tetragonal AgSn (P4/nmm, No. 129); r²SCAN-L (remark: doubtful: it relaxed to a cell whose proportions differ from the given one's by over 8%); density of states N(E) averaged over approximately EF ± 0.2 eV: 0.395 states/eV per atom; ⟨vF⟩: 10.72 10⁵ m/s
orthorhombic PNO2F6 (Cmmm, No. 65); DFT (LDA); calculated bandgap: 2.91 eV
orthorhombic Ti3ZnAl2 (Cmmm, No. 65); DFT (r2SCAN); ΔHf: -0.38 eV per atom
tetragonal Li2TlPO4 (I-42m, No. 121); hybrid DFT (HSE06); lowest optical phonon frequency at Γ (imaginary shown as negative): 45.81 cm⁻¹
WNb2C3 (Cm); DFT (r2SCAN); ΔHf: -0.23 eV per atom
orthorhombic BaO3 (Aea2, No. 41); DFT (r2SCAN) (remark: without LO-TO splitting); highest optical phonon frequency at Γ: 908 cm⁻¹
tetragonal BaIn2Te4 (P4/nbm, No. 125); DFT-PBEsol; compression modulus: 23 GPa
cubic BeZn3Te4 (P-43m, No. 215), +1.5% biaxial strain in the (001) plane; BLYP+D3(BJ)-ATM (remark: without LO-TO splitting); highest optical phonon frequency at Γ: 421 cm⁻¹
ZnPbSn2S2Se2 (P2/m); DFT (r2SCAN); average bond length from Pb to its 6 closest atoms: 2.969 Å; average bond length from Zn to its 6 closest atoms: 2.827 Å
orthorhombic BeZn3SeTeS2 (Pmm2, No. 25); DFT (r2SCAN); calculated direct gap Eg,dir: 1.636 eV
Y3PdAg2 (P4/mmm), on the lattice of Y3PdZn2; hybrid DFT (HSE06); lowest optical phonon frequency at Γ (imaginary shown as negative): 59.19 cm⁻¹
tetragonal potassium azide, -2% uniaxial strain along [100]; GW (G0W0 from HSE06); calculated direct gap Eg,dir: 7.732 eV
Ca2CuIn (P4/mmm); r²SCAN-L (remark: doubtful); ⟨vF⟩: 4.742 10⁵ m/s
hexagonal Hf4SiC2P (P-6m2, No. 187); hybrid DFT (HSE06) (remark: doubtful: it includes the strain energy of another functional's geometry); ΔHf: -1.04 eV per atom
Mg2Sc6O (Fm-3m); hybrid DFT (HSE06) (remark: doubtful: it includes the strain energy of another functional's geometry); ΔHf: -0.67 eV per atom
cubic NaMgSb (F-43m, No. 216); BEEF-vdW; hole conductivity effective mass (directional harmonic mean): 0.225 m₀; Hill-averaged shear modulus GH: 18.34 GPa; aggregate Young's modulus Y (VRH): 46.03 GPa; C11: 58.59 GPa; C12: 17.61 GPa
rhombohedral GeSbS3 (R-3, No. 148); HSEsol; calculated direct gap Eg,dir: 0.831 eV
rhombohedral LaFeAl4Ge2 (R-3m, No. 166); SevenNet-l3i5 (machine-learned potential); volume: 20.1 Å3/atom
tetragonal ordered Sn0.125Ge0.125Si0.75 (P-42m, No. 111); GFN1-xTB (tight binding) (remark: without LO-TO splitting); highest optical phonon frequency at Γ: 445 cm⁻¹
Pt3Li2 (P-3m1); DFT-PBEsol; volume: 13.8 Å3/atom
B1 zirconium(III) nitride, +3% uniaxial strain along [111]; hybrid DFT (HSE06); density of states N(E) averaged over approximately EF ± 0.2 eV: 0.285 states/eV per atom; ⟨vF⟩: 11.40 10⁵ m/s
calcium dicarbide-III; AFQMC; cohesive energy (E_coh): 5.781 eV per atom
orthorhombic SrCaMgPAs (Cmc2_1, No. 36), at 1.5 GPa; hybrid DFT (HSE06); d_max from Sr to its first coordination shell: 3.685 Å; ΔV/V: -3.146 %
tetragonal TaPd6Sn (P4/mmm, No. 123); DFT (LDA) (remark: doubtful: it includes the strain energy of another functional's geometry); ΔHf: -0.52 eV per atom
CaSbO2Cl (P21/m), +2% biaxial strain in the (001) plane; DFT (r2SCAN); strain energy Es: 4.205 meV/atom; average in-plane stress (tensile positive): 1.728 GPa
monoclinic Ag2HfCl2Br4 (C2/m, No. 12); DFT (r2SCAN); average of the 11 shortest interatomic distances from the Ag site: 3.533 Å
HgGa2SeTe3 (P1); PET-OMat-S (machine-learned potential); compression modulus: 27 GPa
SrMg2H6 (P-31m), -2.25% biaxial strain in the (11-20) plane; DFT (r2SCAN); calculated bandgap: 3.39 eV
trigonal Ta3W2Mo (P3m1, No. 156); DFT (r2SCAN); c-axis resistivity–mean free path product: 7.753 10⁻¹⁶ Ω m²
AgRb2GaF6 (P-3m1); DFT (r2SCAN); lowest optical phonon frequency at Γ (imaginary shown as negative): 48.38 cm⁻¹; mean high-frequency relative permittivity: 2.049; n∞ (orientational average): 1.431; double refraction (ne − no): 0.041
hexagonal TaInS2 (P-6m2, No. 187); HSEsol; density of states N(E) averaged over approximately EF ± 0.2 eV: 0.291 states/eV per atom; ⟨vF⟩: 4.636 10⁵ m/s
trigonal ordered Cd0.25Zn0.75S0.25Se0.75 (P3m1, No. 156), on the lattice of MgZn3SSe3; DFT-PBEsol; lowest optical phonon frequency at Γ (imaginary shown as negative): 30.92 cm⁻¹